First-principles data

LaZnAl intermetallic (Imm2), (100) face, 9.2-Å-thick slab / HSE06 / computed E_gap: 0.00 eV
Ni2Cu7 intermetallic (P-31m), Ni_Cu^{0} defect (next to 6 Cu and 6 Ni), 27-atom host supercell, Ni-rich regime / SevenNet-l3i5 (machine-learned potential) / formation enthalpy: 0.00 eV
MgPb3S4 (C2/m), Ag substituting for Mg, 1 in 6 / PBEsol / unit-cell parameter a: 6.999 Å / unit cell dimension b: 4.032 Å / unit-cell parameter c: 26.81 Å / average nearest-neighbor distance at the 6-coordinate dopant site: 2.797 Å / relative variation of the volume per atom: -0.166 %
Au4Ag3 (Immm), (001) surface, 10.0 Å film / r2SCAN / work function: 4.94 eV